gas-phase electron-impact dissociative ionization e + SnH(OH)₃ → Sn(OH)₃⁺ + H + 2e; CCSD(T)//ωB97X-D3(BJ) (remark: not checked against measurements); reaction threshold energy from thermochemistry at 0 K: 11.12 eV
monoclinic P21/c ZrO₂ with 6.25% cation-site Cd doping and 3.12% of O sites vacant for charge compensation, no applied stress, one SQS realization with cell contents Zr₃₀Cd₂O₆₂; r2SCAN+rVV10 (remark: not checked against measurements); isotropic aggregate bulk modulus, (K_V + K_R)/2: 197 GPa; Hill-averaged shear modulus: 85 GPa
NH₂/NH-terminated amorphous Si₃N₄ (4.3 NH₂/nm², 4.3 NH/nm²), reaction [CHO2]* + MoO2Cl2 → Cl* + [CHO2]MoO2Cl at a full inhibitor layer of HCOOH (bound by HCOOH + NH2* → CHO2* + NH3; 4.3 per nm²), less one molecule per cell,, 1.16 nm² surface unit cell; r2SCAN+rVV10 (remark: an unconfirmed saddle; one patch of a glass that a learned potential made; the slab has a lower form); reacting Mo–O bond distance at the saddle point: 3.79 Å; reacting Cl–Si bond distance at the saddle point: 2.18 Å; reacting Mo–Cl bond distance at the saddle point: 2.89 Å; reacting O–Si bond distance at the saddle point: 2.42 Å
tetragonal LaRu₂As₂ [No. 139], r2SCAN lattice parameters and atomic positions; PBEsol; ρ₀λ product along a (constant mean free path approximation): 22.7 ×10⁻¹⁶ Ω m²; product of bulk resistivity and electron mean free path for current along c, with constant mean free path: 8.82 ×10⁻¹⁶ Ω m²; ρ×λ figure of merit (constant mean free path, from the isotropic average of the conductivity tensor): 14.9 ×10⁻¹⁶ Ω m²
cubic titanium nitride (TiN) [No. 225], open ledge along [112̄] on the (111) surface terminated by the N layer, unreconstructed, one layer high, from the vicinal (153) surface with terraces 4.5 Å wide, second lowest-energy edge termination in PBEsol at midway chemical potentials, whose least coordinated atom is N with 2 neighbours, stoichiometric; PBEsol (remark: may include a rearrangement that the flat terrace's cell can't make); E_step(unrelaxed) − E_step(relaxed) per step period: -690 meV
gas-phase reaction Al(N(CH3)2)2(MeCp) → AlH(N(CH3)2)2 + cyclo[C(CH2)CHCHCHCH]; transition-state theory on r2SCAN-D4//PBE0-D3(BJ) with Lindemann falloff (remark: the same calculation in ωB97M-V missed its lab check on main-group rates; a bond opens before this saddle, over an unknown barrier); log10 of the upper-bound rate coefficient in s⁻¹ (300 °C, 100 Pa N₂ buffer gas): -4.2
α-cristobalite SiO₂(101) surface with 4.9 single silanol groups per nm², C atom (in C6H17HfN2O; bonded to 2 H, N and C; one of 2 alike) of the adsorbed product of the step O-Hf(NEtMe)3* + H2O → O-Hf(NEtMe)2(OH)* + HNEtMe (earlier: Hf(NEtMe)4 binds at O-H and loses NEtMe as HNEtMe), adsorbed at an areal density of 0.61/nm²; PBEsol ΔSCF on r2SCAN+rVV10 geometries (remark: not checked against measurements; the product may have lower forms); C 1s BE shift from C with 2 H, N and C as bonded neighbors in TEMAH vapor: -0.26 eV
gaseous SiHFBrI⁺, doublet, cation of: bromofluoroiodosilane; ωB97X-D3(BJ); Hirshfeld N_α − N_β for the H atom: 0.00; Hirshfeld N_α − N_β for the F atom: 0.00; Hirshfeld N_α − N_β for the Br atom: 0.28; Hirshfeld N_α − N_β for the I atom: 0.71